Computed values

InSiO3 (P-31m, trigonal), cell parameters taken from InGeO3
functional: LAK
electron effective mass m*: 0.29 m₀

GaAsS4 (I-4, tetragonal)
functional: SCAN+rVV10
electron effective mass m*: 0.74 m₀

β-TaNO (P21/c)
functional: DFT-HSE06
electron effective mass m*: 0.86 m₀

YTaO4 (P-4m2, tetragonal), external pressure of 10 GPa
functional: DFT-PBEsol
remark: doubtful
electron effective mass m*: 0.88 m₀

InTeO3H (P-1)
functional: optB86b-vdW
electron effective mass m*: 0.50 m₀

MgPbZn4Te6 (P3m1)
functional: DFT (LDA)
electron effective mass m*: 0.74 m₀

LaTaO4 (Pbca, orthorhombic), ε_biax = +2.4% in the (001) plane, all other strains zero
functional: r²SCAN+SOC
electron effective mass m*: 0.89 m₀

ordered Sr0.5Ca0.5SO4 (R-3, rhombohedral)
functional: DFT-r2SCAN
electron effective mass m*: 0.49 m₀

SrMgO2 (Cmcm, orthorhombic)
functional: DFT-PBEsol
electron effective mass m*: 0.35 m₀

LiNbO3-type ZnSnO3, uniaxially strained by +1.2% along [1-100]
functional: DFT-r2SCAN
electron effective mass m*: 0.22 m₀

IrSi4O10 (P4/ncc, tetragonal)
functional: vdW-DF2
remark: doubtful
electron effective mass m*: 5.52 m₀

BeCd6S7 (R3, rhombohedral)
functional: DFT-PBEsol
electron effective mass m*: 0.15 m₀